At the r2SCAN level, Nb-site Ta (Ta_Nb) in MoNbW4 in Amm2, orthorhombic (1 out of 6) shows a density of states within about 0.4 eV of the Fermi energy of 0.400 states/eV per atom.

According to HSE06, S-site I (I_S) in PdPt3S4 in P42/m, tetragonal (1 out of 16) (remark: doubtful: it includes the strain energy of another functional's geometry) has a substitution energy E_sub of 2.45 eV.

At the PBEsol+DMFT level, the (11-20) surface of CrTiSiN in R3m (8.7 Å film) shows a calculated energy band gap of 0.00 eV.

According to OFR2, Ru3Ga2Al in Cmmm has a density of states within about 0.2 eV of the Fermi energy of 0.851 states/eV per atom.

According to MACE-MPA-0 (machine-learned potential), CeOBiS2 in P4/nmm has a volume of 22.0 Å³/atom.

According to AM05, a (110) film of Ca4MgSr (thickness: approx. 8 Å, indexing: ordered cell, substitution: Ba for outermost Ca) has a vacuum work function of 0.84 eV.

According to r2SCAN, a neutral B interstitial in Zr4IrGa in I422 (24-atom cell) has a maximum atomic displacement in the host lattice of 0.477 Å.

At the HSE06 level, a neutral O vacancy (V_O) in AsO6Sr2Y in R-3, rhombohedral (30-atom simulation cell, with respect to the elemental phases) (remark: doubtful: it includes the strain energy of another functional's geometry) shows an energy of formation of 4.52 eV.

According to optB88-vdW, C2Nb3P2Ti in P3m1, trigonal has a density of states within about 0.4 eV of the Fermi energy of 0.291 states/eV per atom.

According to PBEsol, the (10-10) face of Au2U in P6/mmm, hexagonal (16.6 Å thin film) (remark: not the ground state) has a total magnetic moment per atom of 0.93 Bohr magnetons per atom.

According to HSE06, neutral interstitial He (He_i) in Cl2IRbSn in P-1, triclinic (30-atom simulation cell, with respect to the elemental phases) has an energy of formation of 0.16 eV.

At the AM05 level, RuN2 in Pnnm shows a density of states within about 0.4 eV of the Fermi energy of 0.501 states/eV per atom.

At the LDA level, a neutral P vacancy (V_P) (site 1 of 2) in barium cadmium pyrophosphate (BaCdP2O7) in P-1, triclinic (44-atom simulation cell, with respect to the elemental phases) (remark: doubtful: it includes the strain energy of another functional's geometry) shows an energy of formation of 10.49 eV.

At the HSE06 level, GaHf6Sb2 in P-62m, hexagonal (remark: doubtful: it includes the strain energy of another functional's geometry) shows a formation energy from the elements of -0.60 eV per atom.

At the r2SCAN level, AuLa5Sn2 in Pbam, orthorhombic shows a lattice parameter a of 8.356 Å, a b-axis lattice constant of 13.02 Å and a c lattice constant of 4.882 Å.

At the r2SCAN level, a (11-20) film of AgNiPt2 (approximately 8 Å thick, with Zn on the outermost Ag sites) (remark: doubtful) shows a vacuum work function of 4.66 eV.

At the HSE06 level, Se-site S (S_Se) (next to 1 Cr, 3 Na and 2 Sc) in CrNa2ScSe4 in P2/m, monoclinic (1 out of 16) shows a calculated largest gap near E_F of 1.338 eV, a calculated ε(lowest unoccupied) − ε(highest occupied) of 1.338 eV, a cell spin magnetic moment of 12 μ_B and a maximum spin magnetic moment on a single atom of 3.175 μ_B.

At the HISS level, a (110) film of CuTa2W (~9 Å thick) shows a vacuum work function of 4.94 eV.

According to HSE06, a neutral P-on-As antisite (site 4 of 5) in In7GaP3As5 in P1 (32-atom cell) has a calculated largest gap near E_F of 0.804 eV and a calculated ε(lowest unoccupied) − ε(highest occupied) of 0.804 eV.

At the HSE06 level, AsIn4N2P in P-42m, tetragonal shows a calculated ε(lowest unoccupied) − ε(highest occupied) of 0.056 eV.

According to M05-2X, a neutral Zn vacancy (V_Zn) (site 1 of 5) in Mg2S7Zn5 in R3m, rhombohedral (42-site supercell) (remark: doubtful: the moment doesn't fit the electron count, so bands are partly filled on this k-mesh) has a calculated largest gap near E_F of 3.102 eV, a calculated ε(lowest unoccupied) − ε(highest occupied) of 0.000 eV, a cell spin magnetic moment of 1 μ_B and a maximum spin magnetic moment on a single atom of 0.216 μ_B.

At the HSE06 level, Co substituting for Nb in L12 NbRu3 in Pm-3m (1 in 8) (remark: doubtful) shows a cell spin magnetic moment of 2.992 μ_B.

According to HSE06, a neutral Sn vacancy (V_Sn) (10-fold site) in MgSn2Y in I-42m, tetragonal (32-atom simulation cell, with respect to the elemental phases) (remark: doubtful: it includes the strain energy of another functional's geometry) has an energy of formation of 2.26 eV.

At the HSE06 level, Fe substituting for Nb in Ca2Nb2O7 in Fd-3m (1 in 8) shows a calculated ε(lowest unoccupied) − ε(highest occupied) of 0.649 eV, a cell spin magnetic moment of 3 μ_B and a maximum spin magnetic moment on a single atom of 2.759 μ_B.